Al$_{2}$ZnPtY(100) surface (I4mm, No. 107), thickness t = 8.2 Å / HSE06 hybrid DFT / theoretical band gap 0.00 eV
SiS (Cmc21), sheet, 1 layer / DFT-LDA / electron affinity 4.94 eV
Rh$_{6}$WMg (P4/mmm, No. 123), neutral V$_{Rh}$ center (site 1 of 2), vs. pure elements, 32 atoms/cell / r2SCAN+SOC (remark: doubtful: it includes the strain energy of another functional's geometry) / formation energy 2.40 eV
Al$_{5}$Mo (R$\bar{3}$c, No. 167), Zr$_{Mo}$ center, sublattice concentration 1/8 / DFT (PBEsol) / density of states within about 0.4 eV of the Fermi level 0.237 states/eV per atom
Sc3In3Ga2N8 (Cm) / DSH / theoretical widest gap near the Fermi level 2.376 eV / theoretical gap between filled and empty levels 2.376 eV
Fe$_{2}$Mg (Fd$\bar{3}$m, No. 227), Pb$_{Mg}$ center, sublattice concentration 1/8 / HISS / density of states within about 0.4 eV of the Fermi level 0.333 states/eV per atom / spin polarisation near the Fermi level -38.64 % / net spin moment of the cell 42.18 μB / largest spin moment on one atom 2.934 μB
ZnMgO$_{2}$ (Pmma, No. 51) / HSE06 hybrid DFT / volume 9.5 Å³ per atom
potassium chromium disulfide(11$\bar{2}$0) surface (P$\bar{3}$m1, No. 164), thickness t = 5.4 Å / HSE06 hybrid DFT / electron affinity 2.98 eV
dinickel germanide (P6$_{3}$/mmc, No. 194), Mn$_{Ge}$ center, doped with 16.7% manganese / DFT (PBEsol) / lattice constant a 3.983 Å / lattice constant c 4.976 Å / mean distance from the doped site to its 11 nearest neighbours 2.514 Å / change in volume per atom -0.191 %
AgMo$_{6}$(010) surface (Fmmm, No. 69), thickness t = 10.9 Å / r2SCAN meta-GGA / work function 4.54 eV
InAu$_{4}$Ca$_{5}$ (P4/mmm, No. 123) / DFT (PBEsol) / volume 23.6 Å³ per atom
Na$_{2}$H$_{2}$Cl$_{3}$F (Pm, No. 6) / DFT-LDA (remark: doubtful) / hole mass (harmonic mean over directions) 2.540 m_e
BaSr2PbO5 (P-42m) / r2SCAN meta-GGA / mean electron effective mass 0.41 electron masses
AuSn (Pm$\bar{3}$m, No. 221) / DFT-LDA / density of states within about 0.2 eV of the Fermi level 0.427 states/eV per atom / mean Fermi velocity 12.53 10⁵ m/s
Pt$_{5}$Se$_{2}$S$_{2}$ (Pc, No. 7) / PET-MAD-S 1.6 (machine-learned potential) / shear modulus (Hill average) 55.97 GPa / Young's modulus (Hill average) 148.1 GPa / highest zone-centre vibration of the computed cell 341.8 cm⁻¹ / energy of mixing from Pt5Se4 and Pt5S4 in the P21/c structure 3.473 meV/atom / Poisson's ratio (Hill average) 0.323 / longitudinal speed of sound in a polycrystal 4.161 km/s
Ni$_{7}$Co$_{2}$Fe$_{3}$ (Pm, No. 6) / MS-B86bl / density of states within about 0.4 eV of the Fermi level 0.567 states/eV per atom / spin polarisation near the Fermi level -44.49 % / largest spin moment on one atom 2.954 μB